{"compound": "YRu4P2", "space_group": "P42/mnm", "system": "(001) facet, film thickness 7.5 Å", "method": "r²SCAN", "mean nearest-neighbour distance [Å]": 2.414, "distance between the top and bottom atomic planes of the slab [Å]": 5.686, "min. internuclear distance [Å]": 2.321}
{"compound": "ScCoH3", "space_group": "Cmcm", "system": "neutral point defect H_{i}, 40 atoms per supercell, pure elements as reference", "method": "MACE-MPA-0 (machine-learned potential)", "formation energy E_f [eV]": -0.19}
{"compound": "Ru3Co", "space_group": "P-6m2", "system": "neutral point defect Vac_{Ru} (next to 12 Ru), supercell of 36 atoms, under cobalt-rich conditions", "method": "PET-OMat-S (machine-learned potential)", "formation energy E_f [eV]": 2.75}
{"compound": "Hf4TiC2N3", "space_group": "Immm", "method": "r²SCAN", "electronic density of states near the Fermi level (within about 0.4 eV) [states/eV per atom]": 0.307}